Compound  System  Functional  Remark  Result
scission of CCN* into C2* and N* on the (011) face of IrSi terminated by Si (axes b < a < c)  -  harmonic transition-state theory on rev-vdW-DF2  this method missed its lab check on barriers; a much lower path may exist  log10 k_f(200 °C) in s⁻¹ -16.6; log10 k_f(300 °C) in s⁻¹ -11.4; log10 k_f(400 °C) in s⁻¹ -7.8; base-10 logarithm of the per-site reverse rate constant in s⁻¹ at 300 °C and unit coverages 0.6
reaction Cu(hfac)2* → Cu(CF3C(O)CC(CF3)O)(hfac)* + H* on Al-terminated θ-CuAl2(001) precovered with 2.7 CH3 per nm²  1.83 nm² cell, hfac: hexafluoroacetylacetonate  harmonic transition-state theory on r2SCAN+rVV10//rev-vdW-DF2  the same calculation in rev-vdW-DF2 missed its lab check on clean surfaces' barriers; the surface itself rearranges; it may split as it lands; the barrier may be too high, as the path starts above the reactants' lowest state; may be too fast, as any rise to the separated fragments isn't counted  log10 k_f(200 °C) in s⁻¹ -17.8; log10 k_f(300 °C) in s⁻¹ -12.4; log10 k_f(400 °C) in s⁻¹ -8.5